Simulation summary

## gold (Au), uniaxial strain ε = +3% along [110]
r²SCAN results
λ: 0.219
electronic MFP λe (T = 300 K): 29.78 nm
experimental value: unstrained Au (Fm-3m): electron–phonon coupling constant = 0.13 (femtosecond pump-probe reflectivity)

## trigonal GaBP₂ (space group P3m1), -1.5% (0001) biaxial strain
HSE06 results
volume per atom: 15.4 Å^3/atom

## cubic TiAsH (space group F4̄3m)
PBEsol results
average DOS within approximately ±0.2 eV of the Fermi level: 0.704 states/eV per atom
mean Fermi speed: 2.350 10⁵ m/s

## cubic RhBiS (space group P2₁3)
r²SCAN results
remark: without LO-TO splitting
highest-frequency Γ mode without LO–TO splitting: 311 cm-1